compound & space group & system & functional & remark & result \\
\hline
ClLuO$_{3}$Se & Pnma, No. 62 & (0 1 0) slab, t$_{film}$ = 3.4 Å & HSE06 hybrid DFT & - & E$_{vac}$ − E$_{VBM}$ 8.06 eV \\
Ge3SSeTe & P1 & neutral Te vacancy (site 2 of 2), 36-atom cell, from the pure elements & r2SCAN meta-GGA & - & E$_{f}$ 1.28 eV \\
AgAl$_{3}$Ti$_{2}$ & P3m1, No. 156 & (11$\bar{2}$0) slab, t$_{film}$ = 4.4 Å & HSE06 hybrid DFT & - & calculated bandgap 0.00 eV \\
CSi$_{6}$Sn$_{5}$ & C2, No. 5 & - & rSCAN & doubtful: it includes the strain energy of another functional's geometry & ΔE$_{f}$ 0.29 eV/atom \\
potassium fluoride & Pm$\bar{3}$m, No. 221 & (1 1 0) slab, t$_{film}$ = 6.7 Å & HSE06 hybrid DFT & - & electron affinity 0.59 eV \\
yttrium niobate & P2/c, No. 13 & neutral interstitial Nb ($\mathrm{Nb_{i}}$), 24-site supercell & r2SCAN meta-GGA & - & total magnetization of the cell 1 μ_B; max. atomic spin moment m$_{s}$ 0.246 μ_B \\
ordered Cd$_{0.25}$Zn$_{0.75}$S$_{0.5}$Se$_{0.5}$ & Cm, No. 8 & (0 1 0) slab, t$_{film}$ = 4.0 Å & HSE06 hybrid DFT & - & E$_{vac}$ − E$_{VBM}$ 6.57 eV \\
Nb$_{5}$W$_{3}$ & Cmmm, No. 65 & - & HISS & - & average DOS within approximately ±0.4 eV of the Fermi level 0.771 states/eV per atom \\
scandium monosilicide & Pnma, No. 62 & Ga-for-Si substitution (GaSi), on 1 of 16 sublattice sites & DFT (PBEsol) & - & average DOS within approximately ±0.4 eV of the Fermi level 0.529 states/eV per atom \\
AgF$_{5}$Se & Cc, No. 9 & O-for-F substitution (OF) (site 5 of 5), on 1 of 20 sublattice sites & HSE06 hybrid DFT & - & calculated widest band gap in the vicinity of the Fermi level 4.011 eV; calculated HOMO-LUMO gap 0.000 eV \\
Ga$_{2}$LaPt & - & thin (001)-oriented layer, roughly 9 angstroms thick, using the ordered phase's crystallographic axes, outermost gallium atoms replaced by aluminum & DFT (PBEsol) & - & average DOS within approximately ±0.2 eV of the Fermi level 0.965 states/eV per atom \\
S$_{6}$Se$_{4}$Sn$_{4}$Zr & P3m1, No. 156 & Te-for-S substitution (TeS) (site 4 of 6), on 1 of 18 sublattice sites & HSE06+D3(BJ) & - & substitution energy E$_{sub}$ 0.90 eV \\
Sr2ZnSi2O7 & P-421m & In substituting for Zn, 1 in 4 & r2SCAN meta-GGA & - & substitution energy E$_{sub}$ 2.42 eV \\
Mn4Fe2GeSi & P-4m2 & neutral Fe-on-Si antisite, 32-atom cell & DFT (PBEsol) & doubtful & average DOS within approximately ±0.4 eV of the Fermi level 0.779 states/eV per atom; spin polarization ratio near the Fermi energy 58.32 %; total magnetization of the cell 20.08 μ_B; max. atomic spin moment m$_{s}$ 2.494 μ_B \\
Ba$_{2}$LaO$_{6}$Ta & R$\bar{3}$, No. 148 & Bi-for-Ba substitution (BiBa), on 1 of 6 sublattice sites & mBEEF & doubtful: it includes the strain energy of another functional's geometry & substitution energy E$_{sub}$ 6.35 eV \\
NiPd$_{3}$Si$_{4}$ & Pm, No. 6 & - & MGGAC & - & average DOS within approximately ±0.4 eV of the Fermi level 0.278 states/eV per atom \\